DFT results

beta-MoB2 (space group R-3m), at 2.5 GPa
functional: r²SCAN
remark: without LO-TO splitting
ω_max(Γ): 926 cm⁻¹

ScInGaAl (space group Pmmm, orthorhombic)
functional: HSE06
remark: doubtful
average electron speed at the Fermi level: 6.233 10⁵ m/s

GaAl2As3 (space group Imm2, orthorhombic), external pressure of 4 GPa
functional: r²SCAN
theoretical minimum vertical band gap: 2.064 eV

HfNbNi (space group P4/nmm, tetragonal)
functional: PBEsol
mean atomic volume: 16.3 A^3/atom

HgSnZn2Te4 (space group I-4, tetragonal)
functional: HSE06
mean atomic volume: 34.4 A^3/atom

RhAsS (space group P2_13, cubic)
functional: PBEsol
Voigt-Reuss-Hill Poisson ratio ν_VRH: 0.249
longitudinal sound velocity vl (polycrystalline): 6.411 km s⁻¹
transverse elastic wave velocity in the polycrystal: 3.704 km s⁻¹
Debye temperature derived from elastic moduli: 486.7 K

TiNbPd2 (space group P4/mmm)
functional: HSE06
remark: without LO-TO splitting
ω_max(Γ): 275 cm⁻¹

Ti6AgGe (space group P-6m2, hexagonal), with the lattice vectors of Ti6AgSn
functional: HISS
remark: doubtful: the average over energy may be far from the value at the Fermi level itself, and can even change the other way
average DOS within approximately ±0.2 eV of the Fermi level: 0.694 states/eV per atom

Sb2As2TeSe5 (space group Cm, monoclinic)
functional: rVV10
highest zone-center phonon frequency of the computed cell: 214.9 cm⁻¹
alloy formation enthalpy from the C2/m parent compounds SbAsTe3 and SbAsSe3: 8.019 meV atom⁻¹

Ac2O2Se (space group P-3m1, trigonal)
functional: PBEsol
direction-averaged optical dielectric constant: 5.291
static refractive index n(0) averaged over directions: 2.300
signed birefringence (nε − nω): 0.019

GaAlNP (space group P3m1, trigonal)
functional: PBEsol
remark: without LO-TO splitting
ω_max(Γ): 662 cm⁻¹

Ti6Si2As (space group P-62m, hexagonal)
functional: HSE06
remark: doubtful: it includes the strain energy of another functional's geometry
formation energy per atom: -0.84 eV atom⁻¹

SrTiO3 (space group P21/m)
functional: CAM-B3LYP
theoretical bandgap energy: 8.87 eV
experimental value: SrTiO3 (cubic perovskite, Pm-3m): band gap = 3.2 eV

ordered Ga0.75Al0.25N (space group P-43m, cubic)
functional: r²SCAN
lowest zone-centre optic mode frequency (negative when imaginary): 189.3 cm⁻¹
lattice thermal conductivity at 300 K, averaged over x, y and z: 128.1 W m⁻¹ K⁻¹
average lattice thermal conductivity of the isotopically pure crystal at 300 K: 142.9 W m⁻¹ K⁻¹

NbMoS3Se (space group P3m1, trigonal), +1.5% [11-20] uniaxial strain
functional: GFN1-xTB (tight binding)
remark: doubtful: it relaxed to a cell whose proportions differ from the given one's by over 8%
mean atomic volume: 17.5 A^3/atom

Nb5Ge (space group Cmmm, orthorhombic)
functional: revTPSS
remark: doubtful: it includes the strain energy of another functional's geometry
formation energy per atom: -0.21 eV atom⁻¹